DFT results

SrAuSn2 (space group Cmcm) by DFT-LDA -> near-Fermi-level density of states (DOS, window half-width ≈ 0.2 eV) 0.367 states/eV per atom
Al2 Ni1 Ru2 (space group I4mm, #107), ε_[001] = -1.2%, uniaxial by LAK -> near-Fermi-level density of states (DOS, window half-width ≈ 0.2 eV) 0.923 states/eV per atom
CaCuO2 (space group Cmmm) by vdW-DF-cx -> near-Fermi-level density of states (DOS, window half-width ≈ 0.2 eV) 0.269 states/eV per atom
Ag1 Hf1 (space group P4/nmm, #129), under +1.5% shear between [100] and [001] by BLYP -> near-Fermi-level density of states (DOS, window half-width ≈ 0.2 eV) 0.549 states/eV per atom, average Fermi velocity 4.991 10⁵ m/s, energy relative to the unstrained structure 0.996 meV atom⁻¹, τ 1.043 GPa